## GeF3 in Fm-3m
SCAN+rVV10 results
computed min. direct gap: 4.714 eV

## rhombohedral Ga6BAs7 in R3m, constrained to the Al6BAs7 lattice
revPBE0 results
computed min. direct gap: 1.244 eV

## BeHg4Se5 in I-4
GW (G0W0 from HSE06) results
computed min. direct gap: 0.698 eV

## orthorhombic AlCd2PN4 in Pmn21
SOGGA11-X results
computed min. direct gap: 4.390 eV

## orthorhombic ordered HgSe0.5Te0.5 in Pmm2
ωB97X results
remark: doubtful: the run may have ended in a false, metastable or unconverged electronic or spin state
computed min. direct gap: 1.448 eV

## cubic Ba4PoTe3 in Pm-3m, ε_biax = +2.4% in the (001) plane
B3LYP results
computed min. direct gap: 2.712 eV

## orthorhombic Mg3O2Se in Immm
r2SCAN+D3(BJ) results
computed min. direct gap: 1.773 eV

## tetragonal Ga2ZnSiN4 in I-42m
evGW0@PBEsol results
computed min. direct gap: 4.207 eV

## monoclinic LuH2O2Cl in P21/m
DFT-r2SCAN results
computed min. direct gap: 5.367 eV

## trigonal TlAgS in P3m1, constrained to the KTlS lattice
GW (G0W0 from HSE06) results
computed min. direct gap: 1.096 eV

## PbCd3Se3Te in Pmm2, +3% biaxial strain in the (010) plane, other dimensions held
DFT-HSE06 results
computed min. direct gap: 2.127 eV

## rhombohedral ordered Cd0.25Zn0.75S0.5Se0.5 in R3m, constrained to the MgZn3S2Se2 lattice
DFT-HSE06 results
computed min. direct gap: 1.892 eV